{"formula": "monoclinic cobalt monogermanide", "sg": "C2/m", "case": "single-crystalline, (110) top surface, I ∥ [001], specularity parameter p = 0 at all surfaces", "xc": "r2SCAN + a Boltzmann size-effect model", "remark": "not checked against measurements; its bulk resistivity comes from a calculation that missed its lab check", "295 K resistivity of a 5 nm-thick film [μΩ-cm]": 60.3, "295 K resistivity of a 10 nm-thick film [μΩ-cm]": 49.8, "295 K resistivity of a 20 nm-thick film [μΩ-cm]": 43.4}
{"formula": "a-In-Zn-O (cation ratio In:Zn = 2:1)", "case": "In atom (bonded to 5 O; 3.67 Å from the defect) at interstitial H (charge +1; as a hydroxyl; nearest metals Zn at 2.4 Å, In at 2.6 Å, In at 2.8 Å, In at 2.9 Å and In at 3.0 Å)", "xc": "r²SCAN", "remark": "not checked against measurements; a learned potential made the glass; the structure isn't a minimum in HSE06; without the cell's charged background, about 0.2 eV higher per unit of positive charge; with the core hole its sign may differ", "In 1s BE shift (initial state only) vs. mean In BE of the defect-free film [eV]": 0.05, "defect-induced initial-state shift in the In 1s binding energy of the same atom [eV]": 0.06}
{"formula": "CH3O* → HCHO* + H* on Al/Ru-terminated RuAl(110)", "xc": "rev-vdW-DF2", "remark": "not checked against measurements", "surface reaction energy ΔE, each adsorbate in its own cell [eV]": -0.19}
{"formula": "hafnium orthosilicate", "sg": "I41/amd", "case": "B_Si–N_O center, charge +3, spin 1/2, about C1 symmetry, nucleus: Si with 4 O at 1.62 to 1.64 Å, 3.06 Å from the atom with the most spin", "xc": "DD-PBE0 on HSE06 geometries", "spin-up minus spin-down electron count in the atom's Voronoi cell [electrons]": 0.001}
{"formula": "diamond cubic elemental silicon", "case": "Ge_Si–S_Si center, M_tot = 1 μ_B at q = +1, M_tot = 0 μ_B at q = 0", "xc": "HSE", "total mass-weighted distortion ΔQ (+1/0) [amu^½ Å]": 0.92, "largest atomic displacement between the +1 and 0 charge states [angstrom]": 0.10}
{"formula": "Ga2O3 (amorphous)", "case": "one Kr atom, energetically preferred site in one glass model, centered 2.58 Å from the nearest atom of the unperturbed network, closest approach Kr–O at 2.89 Å", "xc": "rev-vdW-DF2 on r2SCAN+rVV10 geometries", "remark": "not checked against measurements; a learned potential made the glass", "incorporation energy relative to the isolated gas species (negative if bound) [eV]": 0.67}
{"formula": "amorphous phase of In-Ga-Zn-O with 5:1:3 cation stoichiometry", "case": "O atom (bonded to 1 In, 1 Ga and 1 Zn; 2.99 Å from the defect) at interstitial H (charge -1; as a hydroxyl; nearest metals Zn at 2.6 Å, In at 2.6 Å, Ga at 2.6 Å, Zn at 2.6 Å and Ga at 2.7 Å)", "xc": "LAK on r2SCAN geometries", "remark": "such values missed their lab check; a learned potential made the glass; it may ionize in a larger cell; metals trap two of the electrons, and in HSE06 such forms are almost never as stable as charge +1; includes a lasting rearrangement of the glass", "¹⁷O quadrupolar coupling constant C_Q [MHz]": 4.67}
{"formula": "Mg_6 cluster on the hydroxylated (-111) surface of monoclinic HfO2 with 2.3 nm⁻² terminal OH and 2.3 nm⁻² bridging OH", "case": "most stable isomer not lying flat on the surface", "xc": "r2SCAN+rVV10", "remark": "the program warned about an electronic state", "shortest intracluster Mg–Mg distance [angstrom]": 2.91, "d_min(O_surf) [angstrom]": 1.98, "cluster-projected net spin moment, Hirshfeld scheme [μB]": 1.0, "E_adh (vs. isolated cluster at its as-adsorbed geometry, positive if bound) [eV]": 5.62}